| compound | symmetry | theory | m* of holes parallel to the (001) plane [m_e] | mh* along c [m_e] |
|---|---|---|---|---|
| tetragonal Ir1 Mg1 Nb1 O6 | P42nm, #102 | r2SCAN | 4.6 | 17 |